With DFT-PBEsol, we obtain for orthorhombic SrNiZnGe2 [F222] an elastic Debye temperature of 317.2 K.

Calculations on hexagonal Sc3ZnGa3Ge2 [P-62m] with r²SCAN+D3(BJ) yield a formation energy of -0.6 eV per atom.